Computed values

Crystal & Space group & Functional & Remark & Hole effective mass (harmonic mean over directions) [m₀] \\
\hline
Hf$_{5}$SiN$_{8}$ & R$\bar{3}$m, No. 166 & DFT-PBEsol & doubtful & 0.604 \\